DFT results

Ba2NiF6 (I4/mmm) was studied in r2SCAN+rVV10, where its bulk elastic modulus equals 74 GPa.

Within r2SCAN+rVV10, tetragonal AgTl2SbSe4 (#121) is found to have a bulk elastic modulus of 30 GPa.